crystal  symmetry  case  method  result
monoclinic zirconium dioxide  #14  point defect Mo_{Zr}  DFT-HSE06  nearest-neighbour Mo–O distance, charge state +2 1.80 Å; displacement of Mo from the lattice site in charge state +2 0.06 Å; nearest-neighbour Mo–O distance, charge state +1 1.89 Å; displacement of Mo from the lattice site in charge state +1 0.06 Å; nearest-neighbour Mo–O distance, charge state 0 2.02 Å; displacement of Mo from the lattice site in charge state 0 0.05 Å
rhombohedral LAO  -  point defect Mo_{Al}  DFT-HSE06  nearest-neighbour Mo–O distance, charge state 0 2.03 Å; displacement of Mo from the lattice site in charge state 0 0.00 Å; nearest-neighbour Mo–O distance, charge state -1 2.07 Å; displacement of Mo from the lattice site in charge state -1 0.00 Å